Calculated properties

r²SCAN predicts that As substituting for Si at the (112)[1-10] symmetric tilt grain boundary in C11b WSi2 (substituting on the most compressed Si site, one solute atom per 0.82 nm²) (remark: not checked against measurements) has a segregation energy relative to a substitutional site in bulk WSi<sub>2</sub> (negative = favorable segregation) of 0.04 eV.